Crystal	Space group	Theory	Total magnetic moment per atom [μB per atom]
TeI2	P42/mnm	r²SCAN+rVV10	0.0
orthorhombic K₂ZnSb₂Te₅	Pnma, No. 62	HSEsol	0.0
orthorhombic FeAlB	Pmma, No. 51	DFT (r2SCAN)	0.2
cubic Fe₆NiPt	Fm-3m, No. 225	DFT (r2SCAN)	2.3
CdNiO2	R-3m	DFT (r2SCAN)	0.0
orthorhombic MnMo₂O₄	Ima2, No. 46	hybrid DFT (HSE06)	0.0
hexagonal Fe₂MoO₆	P6₃/mmc, No. 194	r²SCAN+U	0.0
trigonal SrBeO₂	P3₁21, No. 152	DFT (r2SCAN)	0.0
BaMgTiTe4	I-4	r²SCAN+rVV10	0.0
Mg2O	P-6m2	DFT (r2SCAN)	0.0
monoclinic Cu₄FeTiO₆	C2/m, No. 12	r²SCAN+U	0.0
In4AlN5	Pna21	DFT (r2SCAN)	0.0